Calculated properties

MgAl2O4 spinel (Fd-3m), Nb on Al's site by DD-RSH-CAM => PL FWHM (300 K, electron capture, initial charge +2) 0.85 eV
amorphous Ta$_{60}$N$_{15}$O$_{25}$ (a-Ta$_{60}$N$_{15}$O$_{25}$), melt-quenched by GGA-PBEsol (remark: a learned potential made the glass) => characteristic distance from N to its nearest N neighbour 2.94 Å, representative nearest-O distance for N atoms 2.74 Å, representative nearest-Ta distance for N atoms 2.05 Å, characteristic distance from O to its nearest O neighbour 2.60 Å, representative nearest-Ta distance for O atoms 2.02 Å, characteristic distance from Ta to its nearest Ta neighbour 2.77 Å
h-boron nitride (P6$_3$/mmc), ($\mathrm{Mg_{B}}$–$\mathrm{V_{N}}$) defect complex, at the measured lattice, charge +1, spin 1/2, about Cs symmetry, nucleus: Mg with 3 N at 1.98 to 2.19 Å, part of the defect, 1.98 Å from the atom with the most spin by PBEsol on HSE06 geometries => ²⁵Mg quadrupolar coupling constant C$_Q$ -7.79 MHz, Voronoi spin population of the atom 0.008 electrons
alpha-aluminum(III) oxide, ($\mathrm{Mg_{Al}}$–$\mathrm{V_{O}}$) defect complex, net spin 1 μB at charge 0 and 0 μB at charge -1 by DD-r2SCAN (remark: such values missed their lab check) => PL FWHM (0 K, electron capture, initial charge 0) 0.78 eV, full width at half maximum of the emission band at 0 K for hole capture at charge -1 0.82 eV